Computed values

With PBEsol+DMFT, we obtain for FePt2Ag [P4/mmm] (on the lattice of FePt2Zn) a largest local d moment surviving at long times in the paramagnet of 2.569 μ_B and a maximum instantaneous local moment of a d shell of 2.808 μ_B.
Calculations on MgMn₄SeTe₄ [R3m, #160] with HSE06 yield a computed bandgap of 1.54 eV.
Calculations on ordered GaAs₀.₂Sb₀.₈ [I4̄, #82] (on the lattice of In5AsSb4) with r2SCAN yield an average nearest-neighbor distance of 2.742 Å and a mean bond length between the Ga site and its 4 nearest neighbours of 2.802 Å.
With r2SCAN+rVV10, we obtain for Ni₃S₄ [R3̄m, #166] a D_calc of 4.824 g/cm³, an average nearest-neighbor distance of 2.193 Å, a lattice parameter a of 3.353 Å, a unit-cell edge length c of 32.27 Å and a mean bond length between the S site and its 3 nearest neighbours of 2.200 Å. Experimentally, Ni3S4 (Fd-3m) has a density of 4.7 g/cm³.
With r2SCAN, we obtain for ScBiS₃ [P1̄, #2] (P-1 order with 75% unlike pairs) an E_f of -1.24 eV/atom.
With PET-OMat-S (machine-learned potential), we obtain for Cd3Hg2STe4 [R3m] an E_f of -0.34 eV/atom.
With PBEsol, we obtain for FePd₄Ni₄ [I4/mmm, #139] (+1.5% biaxial strain in the (110) plane) a net magnetic moment μ of 0.78 μB/atom.
With PBEsol+DMFT, we obtain for Fe₂AlB₂ MAB phase a largest local d moment surviving at long times in the paramagnet of 0.679 μ_B, a maximum instantaneous local moment of a d shell of 1.767 μ_B and a quasiparticle mass renormalization of 2.166.
Calculations on Ge₂In₂S₅ [P3̄m1, #164] with HSE06 yield a computed smallest direct gap of 1.207 eV.
Calculations on ordered Zn₄Al₀.₅Ga₀.₅ [C2/m, #12] (-0.5% biaxial strain in the (001) plane) with r2SCAN yield a mean atomic volume of 14.7 Å³ per atom.
With RPA@r2SCAN, we obtain for Sc2CuInO5 [P3m1] an E_f of -2.46 eV/atom.
Calculations on HfMn2Al5 [I4/mmm] with r2SCAN-L yield a net magnetic moment μ of 0.00 μB/atom.
With r2SCAN, we obtain for Sr₂Zn₃Ga₄Pb [P4̄m2, #115] (+0.8% uniaxial strain along [110]) a lattice parameter a of 4.454 Å, a unit-cell edge length c of 11.07 Å, a D_calc of 6.484 g/cm³, an average nearest-neighbor distance of 2.750 Å, a minimum first-shell coordination distance d_min of Sr of 3.368 Å and a longest Sr bond length in the first coordination shell of 3.986 Å.
Calculations on TiV₂C₂ [Immm, #71] with WC yield a mean atomic volume of 10.9 Å³ per atom.
With r2SCAN, we obtain for Ag₂MnSiS₄ [I4̄2m, #121] (spins parallel) a computed bandgap of 1.58 eV.
Calculations on Cd₄Co [Ibam, #72] with PBEsol (remark: without LO-TO splitting) yield a highest Γ-point phonon frequency of 279 cm⁻¹.